Simulation summary

the gas-phase dissociation SiI(OMe)⁺ → SiI⁺ + OCH3 by ωB97M-V//ωB97X-D3(BJ) (remark: not checked against measurements) -> D(0 K) 3.06 eV
neutral Si atom interacting with a neutral Cu atom in vacuum, lowest electronic state found, relative to the separate atoms by scalar-relativistic MP2 (remark: not checked against measurements) -> energy relative to the separated atoms at R = 1.8 Å -1.362 eV, energy relative to the separated atoms at R = 2 Å -2.192 eV
the gas-phase reaction CuH → Cu + H by a collision-limit estimate on ωB97M-V//PBE0-D3(BJ) (remark: not checked against measurements) -> log10(k∞,max/s⁻¹) at 200 °C -15.2, log10(k∞,max/s⁻¹) at 300 °C -9.9, log10(k∞,max/s⁻¹) at 400 °C -6.2
amorphous InGaZnO4 (a-InGaZnO4), Zn atom (bonded to 4 O; 3.67 Å from the defect) at an O vacancy holding one H (charge +1; as H on metal; the missing O was bonded to 2 In and 2 Zn; nearest metals Zn at 1.9 Å, In at 2.0 Å, In at 2.4 Å, Zn at 2.5 Å and Zn at 3.8 Å) by r²SCAN (remark: such values missed their lab check; a learned potential made the glass) -> ⁶⁷Zn quadrupolar coupling constant C_Q 30.5 MHz, asymmetry parameter of the nuclear quadrupole interaction 0.23
formation of MoOF3 and SiCl3F from MoOF4 and SiCl3 via gas-phase abstraction by ωB97M-V//ωB97X-D3(BJ) -> Eckart transmission coefficient for the highest-energy transition state at 100 °C 1, Eckart transmission coefficient for the highest-energy transition state at 200 °C 1, Eckart transmission coefficient for the highest-energy transition state at 300 °C 1, Eckart transmission coefficient for the highest-energy transition state at 400 °C 1
hydroxylated m-ZrO2(001) (7.5 bridging OH nm⁻²), reaction O-H* + Hf(NMe2)4 → O-Hf(NMe2)3* + HNMe2 (first ligand exchange), 1.07 nm² cell by HSE06-D3(BJ)//r2SCAN+rVV10 (remark: not checked against measurements; crowded by its periodic images) -> ΔE_ads before reaction (negative if bound) -2.36 eV
gas-phase protolysis CoCp2 + HI → CoCpI + CpH by ωB97X-D3(BJ) -> Co-I bond length in the first product (bond formed by the reaction) 2.43 Å, Mayer bond order of the first product's new cobalt–iodine bond 1.13, Hirshfeld charge of Co in the first product 0.26 e, newly formed H–C bond distance in product 2 1.11 Å, Mayer bond order of the second product's new hydrogen–carbon bond 0.92
the gas-phase dissociative electron attachment e⁻ + CHF2Cl → CHF2 + Cl⁻ by PBE0-D3(BJ)//ωB97X-D3(BJ) (remark: not checked against measurements) -> 0 K thermochemical threshold energy 0.09 eV
(111) facet of Y2O3 in the bixbyite structure, hydroxylated to 3.1 bridging OH per nm², Cl atom (in Cl3Hf; bonded to Hf; accepting an H bond from O) of the adsorbed product of the step O-H* + HfCl4 → O-HfCl3* + HCl, coverage 0.52 per nm² by PBEsol ΔSCF on r2SCAN+rVV10 geometries (remark: its lab check passed, but had no case like this; the product may have lower forms) -> chlorine 2p3/2 ionisation energy referred to the adsorbate-free surface's vacuum level after calibration against a single measured line 203.03 eV
Si(100)-(2×1), with one Cl on each dimer atom, etch step (*O)(*Si)(*SiCl)SiCl + Cl2(g) → (*O)(*Si)SiCl2 + *SiCl2 (Cl2 breaking the Si-Si dimer bond; O inserted in one of its back bonds), 1.18 nm² cell by RPBE//r2SCAN+rVV10 (remark: not checked against measurements) -> energy of adsorption before reaction (negative = favourable) 0.11 eV
alpha-quartz SiO2 in P3221, interstitial O next to interstitial O, charge +1, spin 1/2, about C2 symmetry, nucleus: O with 2 Si at 1.64 Å, 2.08 Å from the atom with the most spin, mean of 2 alike by PBEsol on HSE06 geometries -> isotropic part of the ¹⁷O hyperfine tensor 0.45 MHz, oxygen-17 anisotropic hyperfine constant b, defined by A∥ = a + 2b 1.99 MHz, spin density integrated over the atom's Voronoi cell -0.012 electrons
single nickel atom on the (111) face of aluminum, unreacted with the surface by r2SCAN+rVV10 (remark: this method missed its lab check) -> adsorption energy relative to the isolated gas-phase atom (positive = exothermic) 3.86 eV